Computed values

compound; system; theory; remark; energy change on moving the solute from a substitutional site in bulk Ir to the segregation site [eV]
grain-boundary Nb in fcc Ir, S11 (113)[1-10] symmetric tilt boundary; substitutional at the most open Ir site, one solute per 0.86 nm²; r²SCAN; this method missed its lab check; -0.09